Computed values

With r2SCAN, we obtain for the (110) face of TiZrCaSrN4 (space group P4mm, No. 99) a specific surface energy of 1.38 J m⁻².
Calculations on the (100) surface of La3BC2N (space group Cmcm) with r2SCAN yield a specific surface energy of 0.78 J m⁻².
Calculations on the (210) surface of Na7O2(PO4) (space group P213) with PBEsol (remark: perhaps lowered by a distortion) yield a specific surface energy of 0.57 J m⁻².
Calculations on the (001) face of orthorhombic CeBaO3 (space group Pnma, No. 62) with r2SCAN yield a specific surface energy of 0.83 J m⁻².
Calculations on the (101) face of lithium uranium tungsten oxide (Li2UW2O10) (space group P-1, No. 2) with r2SCAN yield a specific surface energy of 0.39 J m⁻².
With r2SCAN, we obtain for the (110) face of HfTi3Ru4 intermetallic (space group Im-3m, No. 229) a specific surface energy of 2.69 J m⁻².
Calculations on the (10-14) face of calcium bismuth oxide (Ca4Bi2O9) (space group P-3c1, No. 165) with r2SCAN yield a specific surface energy of 1.03 J m⁻².
Calculations on the (20-1) face of lead yttrium tantalum oxide (PbY8Ta3O21) (space group C2, No. 5) with r2SCAN yield a specific surface energy of 1.16 J m⁻².
Calculations on the (100) face of Ge5NbOF15 (space group P1, No. 1) with r2SCAN+rVV10 yield a specific surface energy of 0.43 J m⁻².
Calculations on the (11-23) face of aluminum niobium oxide (AlNbO3) (space group P-62m, No. 189) with r2SCAN (remark: may be polar) yield a specific surface energy of 2.13 J m⁻².
Calculations on the (102) surface of Mg2RhCuSb2 (space group I-42d) with r2SCAN+rVV10 yield a specific surface energy of 1.17 J m⁻².
With r2SCAN, we obtain for the (001) face of lanthanum oxide (La2O3) (space group Pbcn, No. 60) a specific surface energy of 0.92 J m⁻².
With r2SCAN, we obtain for the (110) face of TaCoNi2 intermetallic (space group Cmcm, No. 63) a specific surface energy of 2.59 J m⁻².
Calculations on the (100) surface of Ni13Pd4PtIn6N4 (space group P4/mmm) (no spin) with r2SCAN yield a specific surface energy of 1.35 J m⁻².
With r2SCAN, we obtain for the (101) face of strontium germanide (Sr5Ge3) (space group P4/ncc, No. 130) a specific surface energy of 0.70 J m⁻².
With r2SCAN, we obtain for the (20-1) face of ZrPt5Al intermetallic (space group C2/m, No. 12) a specific surface energy of 2.12 J m⁻².
With r2SCAN, we obtain for the (100) face of scandium niobium carbide (Sc6Nb2C7) (space group Fm-3m, No. 225) a specific surface energy of 1.45 J m⁻².
With r2SCAN, we obtain for the (201) surface of FeCoB (space group P4/mbm) a specific surface energy of 2.79 J m⁻².
With r2SCAN, we obtain for the (10-11) surface of Pt3AgSn6 (space group P-3m1) (remark: perhaps lowered by a distortion) a specific surface energy of 0.51 J m⁻².
Calculations on the (110) face of stannite ZnCu2GeS4 with r2SCAN (remark: may be polar) yield a specific surface energy of 0.62 J m⁻².
Calculations on the (105) surface of Pt3Ga2Si4 (space group I4/mmm) with r2SCAN yield a specific surface energy of 1.20 J m⁻².
Calculations on the (112) face of titanium iron aluminum antimonide (Ti2Fe4AlSb) (space group P4/mmm, No. 123) (nonmagnetic calculation) with r2SCAN yield a specific surface energy of 2.61 J m⁻².
Calculations on the (11-22) surface of Pd3Ag2Au4 (space group P31m) with r2SCAN yield a specific surface energy of 1.20 J m⁻².
Calculations on the (0001) face of cadmium aluminum boride (Cd3Al7B12) (space group P-6m2, No. 187) with r2SCAN yield a specific surface energy of 0.27 J m⁻².